Computed values

Calculations on AlLaSi (space group I4_1md, No. 109) with HSE06 hybrid DFT (remark: doubtful: it includes the strain energy of another functional's geometry) yield a formation energy of -0.79 eV per atom.